[r2SCAN meta-GGA] non-crystalline InGaZnO4 formed by cooling at 3 kelvin per picosecond, O atom (bonded to 2 In, 1 Ga and 1 Zn; 3.79 Å from the defect) at interstitial H (charge -1; as a hydroxyl; nearest metals Ga at 2.4 Å, In at 2.5 Å, In at 2.8 Å, In at 3.2 Å and Zn at 3.3 Å) (remark: such values missed their lab check; a learned potential made the glass; it may ionize in a larger cell; metals trap two of the electrons, and in HSE06 such forms are almost never as stable as charge +1; includes a lasting rearrangement of the glass): oxygen-17 quadrupolar coupling C_Q = -3.47 MHz, η (EFG) = 0.57
[HSE06 on r²SCAN geometries] amorphous In-Ga-O with In:Ga = 1:1, O atom (bonded to 2 In and 1 Ga at 1.82 to 2.21 Å), defect-free, quenched sample 4 (remark: such values missed their lab check; a learned potential made the glass): oxygen-17 quadrupolar coupling C_Q = 4.15 MHz
[LAK on r²SCAN geometries] amorphous mixed oxide of indium, gallium and zinc in the atomic proportions 3:1:2, O atom (bonded to 2 In and 1 Ga; 3.13 Å from the defect) at an O vacancy (charge 0; the missing O was bonded to 3 In; nearest metals In at 1.8 Å, In at 1.8 Å, In at 2.1 Å, Ga at 3.6 Å and Zn at 3.7 Å) (remark: such values missed their lab check; a learned potential made the glass): oxygen-17 quadrupolar coupling C_Q = 4.82 MHz
[HSE06 on r²SCAN geometries] amorphous mixed oxide of indium, gallium and zinc in the atomic proportions 5:1:3, O atom (bonded to 3 In and 1 Zn; 2.65 Å from the defect) at an O vacancy (charge 0; the missing O was bonded to 2 In and 2 Zn; nearest metals Zn at 1.7 Å, Zn at 1.8 Å, In at 2.4 Å, In at 2.7 Å and Zn at 2.7 Å) (remark: such values missed their lab check; a learned potential made the glass; the sign means little, as η is near 1): oxygen-17 quadrupolar coupling C_Q = -1.72 MHz